Computed values

formula	symmetry	case	method	remark	κ_lat(200 K) [W/(m K)]	κ_lat(400 K) [W/(m K)]	κ_lat(600 K) [W/(m K)]
diamond cubic Si	Fd-3m	point defect Te(Si), electrically neutral, 1x10^20 defects/cc	PBEsol (partly with r2SCAN force constants) + T-matrix and Boltzmann transport	the same calculation in r2SCAN missed its lab check; rough, as its electronic state depends on the k-points; sensitive to a small gap between the defect's levels	66.2	39.5	28.8
zinc-blende Ge0.5Si0.5	-	point defect Cr(i), modeled as ordered, net defect charge +1 e, 2S = 5, defects at 1 × 10²⁶ m⁻³, scattering by free carriers omitted	HSE06 (partly with r2SCAN force constants) + T-matrix and Boltzmann transport	the same calculation in r2SCAN missed its lab check on dopants that give free carriers; leaves out scattering by the defect's spin or reorientation; the real, disordered material conducts heat much less well	94.1	52.6	38.6